formula & space group & case & method & remark & eigenvalue of the ¹³⁹La hyperfine interaction tensor with the smallest absolute value [MHz] & middle eigenvalue of the ¹³⁹La hyperfine interaction tensor (ordered by absolute value) [MHz] & lanthanum-139 principal hyperfine constant A_zz (largest in magnitude) [MHz] \\
\hline
polar orthorhombic hafnium(IV) oxide & Pca2_1, orthorhombic & La-for-Hf substitution adjacent to a Si-for-Hf substitution (LaHf–SiHf), charge 0, spin 1/2, about C1 symmetry, nucleus: La with 8 O at 2.32 to 2.90 Å, part of the defect, 4.54 Å from the atom with the most spin & HSE06 hybrid DFT & a lower, rearranged state exists; the electron may be partly the host's own; the isotropic part lacks core polarization & 20.0 & 20.2 & 47.6 \\
hexagonal lanthanum sesquioxide & P-3m1, trigonal & Si-for-La substitution adjacent to an O vacancy (SiLa–VO), charge +2, spin 1/2, on the O site with 6 La at a mean 2.73 Å, about Cs symmetry, nucleus: La with 6 O at 2.35 to 2.71 Å, with the most spin & HSE06 hybrid DFT & the isotropic part lacks core polarization & 225 & 225 & 323 \\